First-principles data

MgSc2In (Pmmm, orthorhombic) / MS2 / density of states within about 0.2 eV of the Fermi energy: 0.835 states/eV per atom